Computed values

- aluminum nitride, Al monovacancy complexed with Al-site Mg (VAl–MgAl), charge 0, spin 1, about Cs symmetry, nucleus: N with 3 Al at 1.88 to 1.90 Å, 3.56 Å from the atom with the most spin, mean of 2 alike: r²SCAN on HSE06 geometries (remark: the ground state is unsure; may be spin-contaminated; in a test radical the isotropic part was over 25% off the all-electron value) ¹⁴N isotropic hyperfine coupling constant 24.4 MHz, ¹⁴N dipolar HFCC A_dip (A∥ = A_iso + 2A_dip) 18.6 MHz
- h-boron nitride, N-site O complexed with a B antisite on the N site (ON–BN), at the measured lattice, charge 0, spin 1/2, about C1 symmetry, nucleus: N with 3 B at 1.44 to 1.45 Å, 3.27 Å from the atom with the most spin, the lower in isotropic coupling's size of 2 such: PBEsol on HSE06 geometries ¹⁴N isotropic hyperfine coupling constant 2.82 MHz, ¹⁴N dipolar HFCC A_dip (A∥ = A_iso + 2A_dip) 0.76 MHz, ¹⁴N NQCC 0.14 MHz, spin density integrated over the atom's Voronoi cell 0.016 electrons
- gallium nitride, Ga monovacancy complexed with Ga-site Zn (VGa–ZnGa), charge -1, spin 3/2, about C1 symmetry, nucleus: N with 2 Ga at 1.90 Å and 1 Zn at 1.97 Å, with the most spin: PBEsol on HSE06 geometries ¹⁴N isotropic hyperfine coupling constant 8.76 MHz, ¹⁴N dipolar HFCC A_dip (A∥ = A_iso + 2A_dip) 10.4 MHz, ¹⁴N NQCC 3.18 MHz, spin density integrated over the atom's Voronoi cell 0.724 electrons